* TS3 for Si–N cleavage in Si(NH2)F2-NH2 (Si3N4 cluster model) by OH⁻ in water, 3 further explicit waters, etchant at 1 mol/L, associative path; at this point: Si-N breaks and H transfer: ωB97M-V/SMD//B3LYP-D4 Wiberg bond order between the central Si and the leaving N 0.17, IAO partial charge of the central Si 1.89 e, intrinsic atomic orbital (IAO) charge of the departing nitrogen -0.82 e
* CF4 adsorbed on Co(0001): rev-vdW-DF2 (remark: this method missed its lab check) adsorption energy (negative values indicate binding) -0.14 eV, reaction energy to form it from the gases HF, CH4 and H2 2.37 eV
* molecular O2 at an interstitial site in a-In-Zn-O (In:Zn atomic ratio 1:5), site bordering a void, geometry at charge 0: spin-triplet O2, one O without metal bonds, the other with d(O–Zn) = 2.34 Å: DFT-HSE06 (remark: a learned potential made the glass; not checked against measurements, and a related check on crystals missed; one site in one model; includes a lasting rearrangement of the glass) charge-state transition level (0/2-) under the CBM 0.34 eV, charge-state transition level (0/-) under the CBM 1.11 eV, charge-state transition level (-/2-) under the CBM -0.42 eV
* Si, Rh at an interstitial site (Rh_i), M_tot = 1 μ_B at q = 0, M_tot = 0 μ_B at q = -1: DFT-r2SCAN (remark: such values missed their lab check) reorganization energy in charge state 0, from the optimized geometry of charge state -1 0.13 eV, Huang–Rhys factor on the q = 0 potential energy surface, starting from the q = -1 structure 12, ħω_eff, charge state q = 0, along the 0/-1 configuration coordinate 11 meV, reorganization energy in charge state -1, from the optimized geometry of charge state 0 0.03 eV, Huang–Rhys factor on the q = -1 potential energy surface, starting from the q = 0 structure 3.8, ħω_eff, charge state q = -1, along the 0/-1 configuration coordinate 8 meV
* tetragonal (P42/nmc) HfO2 with Lu on 12.5% of the cation sites and compensating vacancies on 3.12% of the O sites, stress-free, one quasi-random Hf28Lu4O62 cell: DFT-PBEsol (remark: not checked against measurements; the tetragonal cell is distorted, and is tetragonal only on average) ⟨ε∞⟩ 5.06
* amorphous mixed oxide of indium, gallium and zinc in the atomic proportions 1:2:1, Ga atom (neighbours O at 1.83, 1.84, 1.93, 1.96 and 2.20 Å; nearest metal Ga at 3.01 Å; 2.26 Å from the defect) at interstitial H (charge +1; as a hydroxyl; nearest metals Ga at 2.3 Å, Zn at 2.4 Å, Ga at 2.5 Å, Zn at 2.7 Å and Ga at 2.9 Å): LAK ΔSCF on r2SCAN geometries (remark: not checked against measurements; a learned potential made the glass; without the cell's charged background, about 0.2 eV higher per unit of positive charge) XPS chemical shift ΔEb of the Ga 2p level relative to its mean in the defect-free film 0.23 eV
* Ir, substitutional Co dopant (CoIr): DFT-PBEsol (remark: this method missed its lab check) formation energy relative to the unstrained crystal at -1.5% hydrostatic volume strain -121 meV, formation energy relative to the unstrained crystal at +1.5% hydrostatic volume strain 108 meV, change in defect formation energy at -1% strain under uniaxial stress along [100] -37 meV, change in defect formation energy at +1% strain under uniaxial stress along [100] 29 meV
* GaP (space group F-43m, no. 216), silicon on a phosphorus site at an antiphase domain boundary lying on (110), boundary with a lateral offset from the ideal structure, -1 charge state, energy at its bulk site set to zero: HSE06 on r2SCAN geometries (VASP) (remark: not checked against measurements; the reference site may not be converged) site energy at 1.0 Å from the fault center with 1 P and 3 Ga neighbors -0.518 eV, E_seg (2.9 Å from the fault midplane, coordinated by 4 Ga) 0.077 eV
* ZrAu3 (space group Pmmn), r2SCAN structure, axes a < c < b: DFT-r2SCAN ballistic-limit conductance per cross-sectional area, current crossing the (001) plane 0.402 ×10¹⁵ S/m², ballistic-limit conductance per cross-sectional area, current crossing the (100) plane 0.477 ×10¹⁵ S/m², ballistic-limit conductance per cross-sectional area, current crossing the (010) plane 0.705 ×10¹⁵ S/m², ballistic-limit conductance per cross-sectional area, current crossing the (110) plane 0.549 ×10¹⁵ S/m², ballistic-limit conductance per cross-sectional area, current crossing the (101) plane 0.472 ×10¹⁵ S/m², ballistic-limit conductance per cross-sectional area, current crossing the (011) plane 0.557 ×10¹⁵ S/m²
* wz-AlN:Ca,Ti with 25% Ca and 25% Ti as percentages of all cation sites, fully relaxed Al24Ca12Ti12N48 supercell, one special quasi-random structure: DFT-PBEsol static dielectric constant perpendicular to c at fixed strain 11.69, ε33^S (static) 14.48
* the gas-phase dissociative electron attachment e⁻ + ZnMe(GeH3) → ZnMe + GeH3⁻: ωB97M-V//ωB97X-D3(BJ) (remark: not checked against measurements) thermochemical threshold at 0 K 1.27 eV
* interstitial O in a stack of amorphous SiO2 between W(110) electrodes with 1.8 more O per nm², 2.0 Å from the electrode's outer plane at interface 2, 8.8×10¹³ per cm²: DFT-r2SCAN (remark: one site in one model) change in the electrode's Bader electron count caused by the defect -0.29, minimum bond length at the O atom (O–Si bond) 1.6 Å, Bader charge on O -1.46 e